Task: estimate the PW91 result for rock-salt LiCl (Fm-3m) (at 6 GPa).
Answer: electron band mass 0.45 m₀

Q: What does DFT-r2SCAN give for orthorhombic tridymite (SiO₂) (C222₁)?
A: The electron band mass is 0.54 m₀.
In experiments on SiO2 (amorphous), the electron mass is 0.5 m_e (film, tunnelling effective mass, thermally grown thin oxide, Fowler-Nordheim tunnelling).

Task: estimate the DFT-PBE result for WMo₃S₃Se₅ (P3m1).
Answer: electron band mass 0.62 m₀

Task: estimate the DFT-PBEsol result for Mg₂TaSb₃O₁₂ (Cmm2).
Answer: electron band mass 0.40 m₀

Task: estimate the DFT-PBEsol result for PbCdSSe (R3m) (at a pressure of 1 GPa).
Answer: electron band mass 0.21 m₀

Q: What does DFT-PBE give for ScLuAl₂O₆ (Pmma) (at a pressure of 4 GPa)?
A: The electron band mass is 1.54 m₀.

Q: What does DFT-PBEsol give for BaSrHf2O6 (P4/mmm) (+2% biaxial strain in the (100) plane, other dimensions held)?
A: The electron band mass is 0.47 m₀.

Q: What does DFT (LDA) give for a sheet of GeCrTe₃ (remark: doubtful: the gap is so narrow that the bands may be inverted)?
A: The electron band mass is 0.73 m₀.

Q: What does DFT-PBEsol give for Sc₃In₂N₅ (R3̄m) (uniaxial strain ε = +1% along [0001])?
A: The electron band mass is 0.36 m₀.

Task: estimate the DFT-r2SCAN result for NaFeSn2O6 (C2/c) (+1.6% biaxial strain in the (001) plane) (remark: not the ground state; doubtful).
Answer: electron band mass 2.22 m₀

Task: estimate the DFT-PBE result for Ga6NP5 (C222) (+2.4% biaxial strain in the (001) plane).
Answer: electron band mass 0.08 m₀

Q: What does PBE+D3(BJ) give for Mg3Ag2Te4 (P-43m)?
A: The electron band mass is 0.10 m₀.

Q: What does DFT-PBEsol give for YInGa₂O₆ (P3̄m1) (+3% isotropic strain within the (0001) plane)?
A: The electron band mass is 0.29 m₀.

Task: estimate the DFT (LDA) result for Zn₅S₃SeTe (R3m) (remark: doubtful: the gap is so narrow that the bands may be inverted).
Answer: electron band mass 0.11 m₀

Q: What does DFT-PBE give for GaAlP₂ (Pmc2₁) (remark: doubtful)?
A: The electron band mass is 0.32 m₀.

Q: What does AM05 give for Ba₂LaNbO₆ (C2/m) (-2.4% isotropic strain within the (010) plane) (remark: doubtful)?
A: The electron band mass is 0.75 m₀.